Calculated properties

compound	symmetry	system	functional	Seebeck coefficient at 900 K and a carrier concentration of 1e+18 cm⁻³ [μV/K]	Seebeck coefficient at 900 K and a carrier concentration of 1e+19 cm⁻³ [μV/K]	Seebeck coefficient at 900 K and a carrier concentration of 1e+20 cm⁻³ [μV/K]	Seebeck coefficient at 900 K and a carrier concentration of 1e+21 cm⁻³ [μV/K]
Mg2ZrSnO6	R3	holes	HSE06+SOC	912	714	516	317